Q: What does PET-OMat-S (machine-learned potential) give for BaPtGa (P213)?
A: The shear modulus (Hill average) is 14.33 GPa, the Young's modulus (Hill average) is 39.32 GPa, the elastic constant C11 is 67.23 GPa, the elastic constant C12 is 43.33 GPa, the elastic constant C44 is 16.18 GPa and the Poisson's ratio (Hill average) is 0.372.

Task: estimate the MACE-MPA-0 (machine-learned potential) result for Sr2MgIr4Sn3 (P-4m2).
Answer: shear modulus (Hill average) 27.34 GPa, Young's modulus (Hill average) 74.68 GPa, elastic constant C11 125.2 GPa, elastic constant C12 56.72 GPa, elastic constant C13 87.58 GPa and elastic constant C33 136.7 GPa

Task: estimate the DFT-LDA result for SnP2O6F2 (P-3).
Answer: shear modulus (Hill average) 28.80 GPa, Young's modulus (Hill average) 71.00 GPa, elastic constant C11 103.3 GPa, elastic constant C12 11.40 GPa and elastic constant C13 28.29 GPa

Task: estimate the SevenNet-0 (machine-learned potential) result for the Mg-Rh-In compound MgRh<sub>4</sub>In<sub>3</sub> (I4/mmm, no. 139).
Answer: shear modulus (Hill average) 40.61 GPa, Young's modulus (Hill average) 111.8 GPa, elastic constant C11 222.0 GPa, elastic constant C12 95.34 GPa, elastic constant C13 136.3 GPa and elastic constant C33 180.5 GPa

Q: What does PET-OMAD-S (machine-learned potential) give for the Mg-Ti-Pt compound Mg<sub>4</sub>TiPt<sub>5</sub> (P4/mmm, no. 123)?
A: The shear modulus (Hill average) is 57.92 GPa, the Young's modulus (Hill average) is 151.5 GPa, the elastic constant C11 is 194.6 GPa, the elastic constant C12 is 86.51 GPa, the elastic constant C13 is 111.8 GPa and the elastic constant C33 is 174.6 GPa.

Q: What does PET-MAD-S 1.6 (machine-learned potential) give for La2BiTe (I41/amd)?
A: The shear modulus (Hill average) is 21.17 GPa, the Young's modulus (Hill average) is 55.42 GPa, the elastic constant C11 is 116.7 GPa, the elastic constant C12 is 13.60 GPa, the elastic constant C13 is 14.60 GPa and the elastic constant C33 is 116.6 GPa.

Q: What does PET-OMat-S (machine-learned potential) give for Ti<sub>3</sub>Cr<sub>2</sub>N<sub>5</sub> (titanium chromium nitride) (Immm, no. 71)?
A: The shear modulus (Hill average) is 136.7 GPa, the Young's modulus (Hill average) is 343.7 GPa, the Poisson's ratio (Hill average) is 0.257, the longitudinal speed of sound in a polycrystal is 8.580 km/s, the transverse speed of sound in a polycrystal is 4.905 km/s and the elastic Debye temperature is 772.1 K.

Q: What does PET-OMAD-S+D3(BJ) (machine-learned potential) give for AsSeCl (P3m1, no. 156)?
A: The shear modulus (Hill average) is 19.82 GPa, the Young's modulus (Hill average) is 50.21 GPa, the elastic constant C11 is 83.12 GPa, the elastic constant C12 is 25.54 GPa, the elastic constant C13 is 18.67 GPa and the elastic constant C33 is 45.87 GPa.

Q: What does PET-OMat-S (machine-learned potential) give for Co3IrAl2Ga2 (Pmmm)?
A: The shear modulus (Hill average) is 77.48 GPa, the Young's modulus (Hill average) is 203.8 GPa, the highest zone-centre vibration of the computed cell is 364.0 cm⁻¹, the energy of mixing from Co3IrAl4 and Co3IrGa4 in the Pmmm structure is 3.982 meV/atom, the Poisson's ratio (Hill average) is 0.315 and the longitudinal speed of sound in a polycrystal is 5.526 km/s.

Task: estimate the SevenNet-l3i5 (machine-learned potential) result for the Hf-Au compound HfAu<sub>5</sub> (Cmmm, no. 65).
Answer: shear modulus (Hill average) 13.26 GPa, Young's modulus (Hill average) 38.56 GPa, Poisson's ratio (Hill average) 0.454, longitudinal speed of sound in a polycrystal 2.993 km/s, transverse speed of sound in a polycrystal 0.871 km/s and elastic Debye temperature 112.0 K

Task: estimate the PET-MAD-S 1.6 (machine-learned potential) result for Hg6SSeTe4 (Cm).
Answer: shear modulus (Hill average) 12.55 GPa, Young's modulus (Hill average) 34.21 GPa, highest zone-centre vibration of the computed cell 228.7 cm⁻¹, energy of mixing from Hg3SeTe2 and Hg3STe2 in the Cm structure 0.542 meV/atom, Poisson's ratio (Hill average) 0.363 and longitudinal speed of sound in a polycrystal 2.757 km/s

Task: estimate the SevenNet-0 (machine-learned potential) result for W<sub>2</sub>Fe<sub>3</sub>P (tungsten iron phosphide) (P6<sub>3</sub>/mmc, no. 194).
Answer: shear modulus (Hill average) 70.83 GPa, Young's modulus (Hill average) 191.9 GPa, elastic constant C11 336.4 GPa, elastic constant C12 189.8 GPa, elastic constant C13 132.7 GPa and elastic constant C33 400.3 GPa

Task: estimate the MACE-MPA-0 (machine-learned potential) result for Y3Sc2AlIn2N8 (P2/m).
Answer: shear modulus (Hill average) 104.8 GPa, Young's modulus (Hill average) 260.6 GPa, Poisson's ratio (Hill average) 0.243, longitudinal speed of sound in a polycrystal 7.219 km/s, transverse speed of sound in a polycrystal 4.207 km/s and elastic Debye temperature 595.4 K

Q: What does PET-OMAD-S (machine-learned potential) give for Hf<sub>5</sub>ZrC<sub>2</sub>P<sub>2</sub> (Amm2, no. 38)?
A: The shear modulus (Hill average) is 104.8 GPa, the Young's modulus (Hill average) is 260.1 GPa, the highest zone-centre vibration of the computed cell is 637.2 cm⁻¹, the energy of mixing from Zr3CP and Hf3CP in the Cmcm structure is 9.004 meV/atom, the Poisson's ratio (Hill average) is 0.241 and the longitudinal speed of sound in a polycrystal is 5.204 km/s.

Q: What does DFT (PBEsol) give for Ba2PbSrO4 (Cmmm)?
A: The shear modulus (Hill average) is 42.23 GPa, the Young's modulus (Hill average) is 108.9 GPa, the highest zone-centre vibration of the computed cell is 419.7 cm⁻¹, the Poisson's ratio (Hill average) is 0.289, the longitudinal speed of sound in a polycrystal is 4.523 km/s and the transverse speed of sound in a polycrystal is 2.465 km/s.

Task: estimate the r2SCAN meta-GGA result for the Rh-Ni compound Rh<sub>3</sub>Ni (I4/mmm, no. 139) (remark: doubtful).
Answer: shear modulus (Hill average) 133.1 GPa, Young's modulus (Hill average) 340.2 GPa, elastic constant C11 378.6 GPa, elastic constant C12 201.2 GPa, elastic constant C13 188.1 GPa and elastic constant C33 391.3 GPa

Task: estimate the SevenNet-l3i5 (machine-learned potential) result for rubidium copper trifluoride (RbCuF<sub>3</sub>) (I4/mcm, no. 140).
Answer: shear modulus (Hill average) 17.43 GPa, Young's modulus (Hill average) 43.88 GPa, elastic constant C11 45.13 GPa, elastic constant C12 4.20 GPa, elastic constant C13 28.57 GPa and elastic constant C33 113.1 GPa

Task: estimate the MACE-MPA-0 (machine-learned potential) result for Y<sub>3</sub>Sc<sub>2</sub>SiTe<sub>5</sub> (C2/m, no. 12).
Answer: shear modulus (Hill average) 31.59 GPa, Young's modulus (Hill average) 77.67 GPa, highest zone-centre vibration of the computed cell 282.9 cm⁻¹, energy of mixing from Sc5SiTe5 and Y5SiTe5 in the C2/m structure 11.67 meV/atom, Poisson's ratio (Hill average) 0.229 and longitudinal speed of sound in a polycrystal 4.178 km/s

Task: estimate the PET-MAD-S 1.6 (machine-learned potential) result for LaN<sub>2</sub> (lanthanum nitride) (I4/mmm, no. 139) (remark: doubtful: the cell is unstable against strain in DFT).
Answer: shear modulus (Hill average) 54.25 GPa, Young's modulus (Hill average) 141.4 GPa, elastic constant C11 159.5 GPa, elastic constant C12 82.11 GPa, elastic constant C13 79.00 GPa and elastic constant C33 321.6 GPa

Task: estimate the MACE-MPA-0 (machine-learned potential) result for Sc3Zn7Ga2 (C2/m).
Answer: shear modulus (Hill average) 39.26 GPa, Young's modulus (Hill average) 101.0 GPa, Poisson's ratio (Hill average) 0.286, longitudinal speed of sound in a polycrystal 4.643 km/s, transverse speed of sound in a polycrystal 2.540 km/s and elastic Debye temperature 330.3 K

Task: estimate the Stillinger-Weber (force field) result for Cd<sub>3</sub>Hg<sub>9</sub>S<sub>10</sub>Se<sub>2</sub> (Pm, no. 6).
Answer: shear modulus (Hill average) 26.87 GPa, Young's modulus (Hill average) 70.69 GPa, highest zone-centre vibration of the computed cell 358.0 cm⁻¹, energy of mixing from Cd6S5Se and Hg6S5Se in the R3m structure 0.716 meV/atom, Poisson's ratio (Hill average) 0.315 and longitudinal speed of sound in a polycrystal 3.743 km/s

Task: estimate the PET-OMat-S (machine-learned potential) result for Na2CdSTe (P3m1).
Answer: shear modulus (Hill average) 11.83 GPa, Young's modulus (Hill average) 30.69 GPa, elastic constant C11 50.27 GPa, elastic constant C12 24.78 GPa, elastic constant C13 14.05 GPa and elastic constant C33 31.42 GPa

Task: estimate the PET-OMat-S (machine-learned potential) result for TaNbMoP<sub>3</sub> (tantalum niobium molybdenum phosphide) (Cm, no. 8).
Answer: shear modulus (Hill average) 122.4 GPa, Young's modulus (Hill average) 303.6 GPa, Poisson's ratio (Hill average) 0.240, longitudinal speed of sound in a polycrystal 6.589 km/s, transverse speed of sound in a polycrystal 3.855 km/s and elastic Debye temperature 509.9 K

Task: estimate the PET-OMAD-S (machine-learned potential) result for Ba<sub>7</sub>SrGe<sub>4</sub>As<sub>8</sub> (P1, no. 1).
Answer: shear modulus (Hill average) 20.41 GPa, Young's modulus (Hill average) 51.42 GPa, highest zone-centre vibration of the computed cell 266.4 cm⁻¹, energy of mixing from Ba2GeAs2 and Sr2GeAs2 in the P21/c structure 3.083 meV/atom, Poisson's ratio (Hill average) 0.260 and longitudinal speed of sound in a polycrystal 3.433 km/s

Q: What does PET-OMat-S (machine-learned potential) give for PtNi<sub>2</sub>Ge<sub>4</sub> (platinum nickel germanide) (R-3m, no. 166)?
A: The shear modulus (Hill average) is 49.27 GPa, the Young's modulus (Hill average) is 130.6 GPa, the elastic constant C11 is 176.3 GPa, the elastic constant C12 is 114.5 GPa, the elastic constant C13 is 70.71 GPa and the elastic constant C33 is 255.9 GPa.

Q: What does SevenNet-l3i5 (machine-learned potential) give for Pd4Au7 (P-1)?
A: The shear modulus (Hill average) is 30.08 GPa, the Young's modulus (Hill average) is 84.37 GPa, the Poisson's ratio (Hill average) is 0.402, the longitudinal speed of sound in a polycrystal is 3.398 km/s, the transverse speed of sound in a polycrystal is 1.373 km/s and the elastic Debye temperature is 179.8 K.

Task: estimate the SevenNet-0 (machine-learned potential) result for Ti<sub>4</sub>TaV<sub>3</sub>N<sub>4</sub> (titanium tantalum vanadium nitride) (I4mm, no. 107).
Answer: shear modulus (Hill average) 83.91 GPa, Young's modulus (Hill average) 219.3 GPa, highest zone-centre vibration of the computed cell 606.0 cm⁻¹, Poisson's ratio (Hill average) 0.307, longitudinal speed of sound in a polycrystal 6.586 km/s and transverse speed of sound in a polycrystal 3.479 km/s

Task: estimate the PET-OMat-S (machine-learned potential) result for Na2LaYTe2S2 (P2/m).
Answer: shear modulus (Hill average) 19.35 GPa, Young's modulus (Hill average) 48.07 GPa, highest zone-centre vibration of the computed cell 227.1 cm⁻¹, Poisson's ratio (Hill average) 0.242, longitudinal speed of sound in a polycrystal 3.713 km/s and transverse speed of sound in a polycrystal 2.166 km/s

Task: estimate the PET-OMAD-S+D3(BJ) (machine-learned potential) result for Ca<sub>2</sub>MgAsBi (Cmc2<sub>1</sub>, no. 36).
Answer: shear modulus (Hill average) 27.56 GPa, Young's modulus (Hill average) 67.74 GPa, highest zone-centre vibration of the computed cell 292.9 cm⁻¹, Poisson's ratio (Hill average) 0.229, longitudinal speed of sound in a polycrystal 3.998 km/s and transverse speed of sound in a polycrystal 2.370 km/s

Task: estimate the MACE-MPA-0 (machine-learned potential) result for MgAl<sub>2</sub>HfO<sub>6</sub> (magnesium aluminum hafnium oxide) (R3, no. 146).
Answer: shear modulus (Hill average) 93.03 GPa, Young's modulus (Hill average) 235.6 GPa, elastic constant C11 337.1 GPa, elastic constant C12 139.7 GPa, elastic constant C13 82.04 GPa and elastic constant C33 259.1 GPa

Task: estimate the PET-OMat-S (machine-learned potential) result for CrMoCN (P-3m1, no. 164).
Answer: shear modulus (Hill average) 251.0 GPa, Young's modulus (Hill average) 611.4 GPa, elastic constant C11 616.5 GPa, elastic constant C12 191.4 GPa, elastic constant C13 201.2 GPa and elastic constant C33 866.2 GPa

Task: estimate the MACE-MPA-0 (machine-learned potential) result for Zn10STe9 (Cm).
Answer: shear modulus (Hill average) 20.95 GPa, Young's modulus (Hill average) 54.63 GPa and Poisson's ratio (Hill average) 0.304